formula  symmetry  case  theory  remark  interatomic distance d_Si–O from the defect Si, averaged over 4 adjacent O atoms [Å]
baddeleyite-type hafnia  -  Si–Sn defect pair (Si$_\text{Hf}$–Sn$_\text{Hf}$), C1 geometry, q = 0  PBEsol at r²SCAN's lattice  -  1.687
InGaZnO4  P2/m  Si on Ga's site next to a vacancy of O, Ga and Zn ordered in rows, charge +1, C1 but nearly Cs symmetry  HSE06 at r²SCAN's lattice  -  1.645
zircon-type hafnium orthosilicate  -  Si on the Hf site, charge state 0, Cs symmetry  HSE06 at r²SCAN's lattice  the structure may be metastable in r2SCAN  1.766